Calculations on the C interstitial (C_i) in zinc-blende gallium monoarsenide (No. 216) (charge 0, spin 1, about Cs symmetry, nucleus: As with 4 Ga at 2.42 to 2.46 Å, 4.91 Å from the atom with the most spin, mean of 2 alike) with PBEsol on HSE06 geometries yield a ⁷⁵As nuclear quadrupole coupling constant of 14.7 MHz and a ∫(ρ↑ − ρ↓) dV over the atom's Voronoi cell of 0.035 electrons.